an O vacancy with added H near the interface of monoclinic HfO2(001) on amorphous SiO2, 2.0 Å into the amorphous SiO2 from interface 1 | HISS (remark: one site in one model; shallow levels aren't counted; the passivant doesn't stay bonded at the defect; includes a wider rearrangement of the stack) | favoured charge state with the Fermi level at the valence band edge of monoclinic HfO2 3 e | stable q for EF = CBM of monoclinic HfO2 -1 e